Formula & Space group & Case & Theory & Result & experimental value \\
\hline
GaPd2Ca & P6_3/mmc & - & r²SCAN & ΔH_f -0.76 eV per atom & - \\
Hf2O & Pnnm & (100) face & r²SCAN & vacuum work function 4.34 eV & - \\
Ti3InC4 & Pm-3m & - & r²SCAN & bulk modulus K 227 GPa & - \\
Zn2CdMgSe4 & I-42m & - & DD-RSH-CAM with spin-orbit coupling & calculated bandgap 2.91 eV & - \\
AlSiS & R-3m & temperature: 900, bands: hse06, carriers: electrons, doping: 19 & strained cells' levels (r2SCAN, without spin-orbit coupling) & electron DP constant 3.8 eV & - \\
zinc-blende ZnSe & F-43m & - & r²SCAN & aa component of the lattice thermal conductivity tensor at 300 K (BTE with r2SCAN force constants) 19.70 W/mK; lattice thermal conductivity along the b axis at 300 K (BTE, r2SCAN) 19.70 W/mK; c-axis phonon thermal conductivity κ_ph at T = 300 K (Boltzmann transport equation, r²SCAN meta-GGA) 19.70 W/mK; phonon MFP at 50% of cumulative κ_L at 300 K from the Boltzmann transport equation with r2SCAN 115.8 nm; Tr(κ_L)/3 of the isotopically pure material at 300 K (BTE, r2SCAN functional) 20.92 W/mK; fractional four-phonon contribution to the inverse lifetime of heat-carrying phonons at 300 K from Boltzmann transport theory at the r2SCAN level 16.0 % & thermal conductivity 19 W/(m K) (300 K, lattice part), thermal conductivity 19 W/(m K) (sphalerite) \\
Ga2Zn3Se6 & R3 & - & HSE06 & minimum direct CB1–CB2 splitting near the CBM (HSE06, up to 5 eV) 0.91 eV & - \\
IrBiSe & P2_13 & - & r2SCAN's bands fitted to HSE06's (with spin-orbit coupling) & HSE06+SOC band gap of the bands used 1.03 eV & - \\